Simulation summary

r²SCAN+rVV10 gives the (11-20) surface of KN3 in R-3m (6.2 Å film) (remark: doubtful: it includes the strain energy of another functional's geometry) a surface energy per unit area of 0.23 J/m^2. r2SCAN predicts that the (100) surface of Cd5S2Se3 in I-4m2 (4.2 Å film) has a surface energy per unit area of 0.34 J/m^2. r2SCAN gives the (100) surface plane of Sc4TiAs5 in I4/m (film thickness 8.4 Å) a surface energy per unit area of 1.05 J/m^2. SCAN+rVV10 gives the (110) surface of Zr2MoAu in P4/mmm (9.6 Å film) (remark: doubtful: it includes the strain energy of another functional's geometry) a surface energy per unit area of 2.09 J/m^2. SevenNet-0 (machine-learned potential) gives the (11-20) surface plane of PdAuIn in R-3m (film thickness 8.8 Å) a surface energy per unit area of 0.69 J/m^2. r²SCAN+rVV10 gives the (010) surface plane of Pb3SSe2 in P21/m (film thickness 8.5 Å) (remark: doubtful: it includes the strain energy of another functional's geometry) a surface energy per unit area of 0.47 J/m^2. HSE12 gives the (110) surface plane of Rh2Sn in Pnma (film thickness 5.0 Å) (remark: doubtful: it includes the strain energy of another functional's geometry) a surface energy per unit area of 1.85 J/m^2. LDA predicts that the (311) surface plane of fcc iridium in Fm-3m (film thickness 3.5 Å) (remark: doubtful: it includes the strain energy of another functional's geometry) has a surface energy per unit area of 3.41 J/m^2. PBEsol predicts that the (0001) surface of Rh2Cu2Zn3 in R-3m (18.1 Å film) has a surface energy per unit area of 1.63 J/m^2. SevenNet-0 (machine-learned potential) predicts that the (100) surface plane of Sr2CuFeO3S in P4/nmm (film thickness 5.8 Å) has a surface energy per unit area of 0.72 J/m^2. PBEsol predicts that the (11-20) surface plane of Zr2S in P-3m1 (film thickness 7.0 Å) has a surface energy per unit area of 1.83 J/m^2. PBEsol+SOC predicts that the (110) surface plane of Ta2VFe in P4/mmm (film thickness 6.5 Å) has a surface energy per unit area of 2.91 J/m^2. vdW-DF3-opt1 gives the (100) surface plane of TiRhPtAu in I-4m2 (film thickness 11.9 Å) (remark: doubtful: it includes the strain energy of another functional's geometry) a surface energy per unit area of 2.33 J/m^2. LDA predicts that the (010) surface of Zn3SSe2 in Cc (5.9 Å film) (remark: doubtful: it includes the strain energy of another functional's geometry) has a surface energy per unit area of 0.67 J/m^2. r2SCAN predicts that the (001) surface plane of LiRuO3 in Pnma (film thickness 10.0 Å) has a surface energy per unit area of 1.04 J/m^2. PBEsol predicts that the (11-20) surface plane of PdGaO2 in R-3m (film thickness 5.9 Å) has a surface energy per unit area of 1.32 J/m^2. PBEsol gives the (110) surface plane of Rh8Ni in I4/mmm (film thickness 22.5 Å) a surface energy per unit area of 2.79 J/m^2. r²SCAN+SOC predicts that the (11-20) surface of SrAu3 in R-3m (9.3 Å film) (remark: doubtful: it includes the strain energy of another functional's geometry) has a surface energy per unit area of 0.82 J/m^2. HISS gives the (11-20) surface plane of Cs3K2AuAs2 in R-3m (film thickness 11.9 Å) (remark: doubtful: it includes the strain energy of another functional's geometry) a surface energy per unit area of 0.29 J/m^2. PBEsol gives the (010) surface plane of CaY5Se6 in C2/m (film thickness 6.0 Å) a surface energy per unit area of 1.06 J/m^2. Measurements on CdO (Fm-3m) find a mean surface energy of 0.5 J/m² (rough surface enthalpy from heat of dissolution of powder, heat of solution calorimetry). MACE-MPA-0 (machine-learned potential) predicts that the (10-10) surface plane of cadmium oxide in P63/m (film thickness 12.3 Å) has a surface energy per unit area of 0.69 J/m^2. HSEsol gives the (010) surface of Y2Rh2Zn in C2/c (10.6 Å film) (remark: doubtful: it includes the strain energy of another functional's geometry) a surface energy per unit area of 1.54 J/m^2. HISS predicts that the (110) surface plane of Y2ScAg in P4/mmm (film thickness 4.9 Å) (remark: doubtful: it includes the strain energy of another functional's geometry) has a surface energy per unit area of 0.86 J/m^2. PBEsol gives the (010) surface plane of Y6CSe3S2 in C2/m (film thickness 11.6 Å) a surface energy per unit area of 1.02 J/m^2.